Calculated properties

Ru [P63/mmc], adsorbed atomic F on the (0001) surface, unreconstructed, with the A step (close-packed, with a square microfacet), on the vicinal (01-19) surface with terraces 10.5 Å wide on average, between A and B steps in turn, one F per 8.1 Å of step, with F at the step, bonded to 1 Ru of the step's edge / DFT-PBEsol (remark: not checked against measurements; on a coarse k-mesh; may be a saddle) / site energy referenced to the most favourable position at the step 0.20 eV
Pt (platinum) [Fm-3m, cubic], atomic oxygen adsorbed on the (111) surface, O adsorbed in a threefold fcc hollow at the close-packed B step (triangular microfacet), coordinated to 2 Pt in the terrace and 1 at the step base, one adsorbate every 8.3 Å along the step, unreconstructed stepped (332) with 12.8 Å wide terraces / DFT-PBEsol (remark: not checked against measurements; on a coarse k-mesh; may be a saddle) / site energy referenced to the most favourable position at the step 0.60 eV
Ni [Fm-3m], adsorbed atomic O on the (111) surface, unreconstructed, with the A step (close-packed, with a square microfacet), on the vicinal (557) surface with terraces 12.0 Å wide, one O per 7.3 Å of step, with O at the step, in an fcc hollow, bonded to 1 Ni of the step's edge and 2 Ni of the terrace / DFT-PBEsol (remark: not checked against measurements; on a coarse k-mesh; may be a saddle) / site energy referenced to the most favourable position at the step 0.23 eV